First-principles data

clean TiN(100) slab, surface Ti atom (bonded to 5 N, and to Al of the adsorbate; 0.1 Å below the adsorbate-free surface's top heavy atom) beside the adsorbed product of the step AlMe2Cl → AlMeCl* + Me*, 0.86 nm⁻² coverage; r2SCAN+rVV10 (remark: the program warned about the relaxation's electronic state; the product may have lower forms); length of the shortest titanium–nitrogen bond: 2.02 Å; longest Ti–N bond: 2.26 Å; Ti(surface)-Al(adsorbate) bond distance: 2.61 Å